{"compound": "cubic Ni3Si", "space_group": "Pm-3m", "system": "I_i center, another low site, I takes a site of Si and pushes that atom out, I next to 12 Ni, host Si/Ni displaced off the lattice sites, 0.02 Å from the nearest ideal Si site", "method": "DFT-r2SCAN", "QTAIM atomic charge q(I) [e]": 0.01, "I Bader volume [Å³]": 16.8}
{"compound": "bare NiSi(010), in the setting Pnma, whose b is the shortest axis", "system": "I atom (bonded to Si, and to 2 Ni of the surface) of intact adsorbed SiI4, coverage 0.89 per nm²", "method": "r2SCAN on r2SCAN+rVV10 geometries", "remark": "the thin slab distorts; the surface is metastable, as it has a lower form; partly dissociated, with a bond stretched by over 18%; at best metastable, as a reacted form is lower", "ground-state Bader charge of I [e]": -0.31, "Bader charge on I in the core-hole state, including the charge of the hole [e]": 0.03, "ΔN_Bader of the adsorbate (core-hole state minus ground state, overestimates charge transfer)": 0.74}